First-principles data

compound & symmetry & theory & stiffness matrix element C$_{46}$ [GPa] \\
\hline
SrB2S4 & P21/c & DFT (r2SCAN) & -10.8 \\